Computed values

We ran RPBE//rev-vdW-DF2 on NH3* decomposition to NH2* and H* on the (10-15) face of ruthenium carrying 1.8 acetylacetonate groups per square nanometer (1.69 nm² cell, acac: acetylacetonate) (remark: the clean surface's cell may differ in width) and found that its energy of the transition state less that on the clean surface, both relative to the gas is 0.32 eV.

When CH3CH2I(ads) → CH3CHI(ads) + H(ads) on MeCp-covered Ir(111) (1.9 MeCp/nm²) (slab area 1.61 × 10⁻¹⁴ cm² per cell) is calculated with RPBE//rev-vdW-DF2 (remark: the barrier may be too high, as the path starts above the reactants' lowest state; the clean surface's cell may differ in width), the energy of the transition state less that on the clean surface, both relative to the gas is 0.81 eV.

When the surface reaction Rh(acac)3(ads) → Rh(acac)2(ads) + acac(ads) on Rh(211) at an initial B coverage of 11.2 nm⁻² (1.78 nm² cell, acac: acetylacetonate) is calculated with optB88-vdW//rev-vdW-DF2 (remark: the same calculation in rev-vdW-DF2 missed its lab check on clean surfaces' barriers; DFT didn't follow the whole path; the clean surface's value is doubtful), the energy of the transition state less that on the clean surface, both relative to the gas is 0.39 eV.

When the reaction MoCp2Cl2* → Mo(cyclo[CCHCHCHCH])CpCl2* + H* on Mo(110) precovered with 9.1 CO per nm² (slab area 1.75 × 10⁻¹⁴ cm² per cell) is calculated with optB88-vdW//rev-vdW-DF2 (remark: the same calculation in rev-vdW-DF2 missed its lab check on clean surfaces' barriers; it binds differently on the clean surface), the energy of the transition state less that on the clean surface, both relative to the gas is 1.39 eV.

When the reaction Ni(EtCp)2* → Ni(cyclo[C(CHCH3)CHCHCHCH])(EtCp)* + H* on Ni/Si-terminated NiSi(111) precovered with 2.6 Si per nm² (1.54 nm² cell) is calculated with rev-vdW-DF2 (remark: this method missed its lab check on clean surfaces' barriers; the clean surface was searched harder than the layer), the energy of the transition state less that on the clean surface, both relative to the gas is 0.39 eV.

When the reaction SiH2I2* → SiH2I* + I* on Co/Si-terminated CoSi(100) precovered with 20.5 Co per nm² (1.17 nm² cell) is calculated with RPBE//rev-vdW-DF2 (remark: it binds differently on the clean surface; further bonds break past the saddle), the energy of the transition state less that on the clean surface, both relative to the gas is 1.18 eV.

We ran RPBE//rev-vdW-DF2 on the reaction Ti(C6H6)2* → Ti(cyclo[CCHCHCHCHCH])(C6H6)* + H* on Si-terminated C54-TiSi2(111) precovered with 3.9 N(CH3)2 per nm² (1.82 nm² cell) (remark: the surface itself rearranges; the layer rearranges into a higher form than its reference, and a lower one may exist; the search may have missed a lower arrangement of the layer; it binds differently on the clean surface) and found that its energy of the transition state less that on the clean surface, both relative to the gas is 2.90 eV.